First-principles data

CdCu2O3 (I-4m2) by PET-OMat-S (machine-learned potential) => lowest optical-branch frequency at the BZ center (negative for an imaginary mode) 89.17 cm^-1
cesium lanthanum chloride CsLaCl$_{4}$ (R-3m), at 6 GPa by SevenNet-0 (machine-learned potential) => lowest optical-branch frequency at the BZ center (negative for an imaginary mode) 50.16 cm^-1
cubic perovskite cesium cadmium fluoride (Pm-3m) by DFT (r2SCAN) => lowest optical-branch frequency at the BZ center (negative for an imaginary mode) 82.06 cm^-1
manganese cobalt oxide Mn$_{3}$Co$_{2}$O$_{5}$ (R-3m) by rigid-ion Morse (force field) => lowest optical-branch frequency at the BZ center (negative for an imaginary mode) 88.01 cm^-1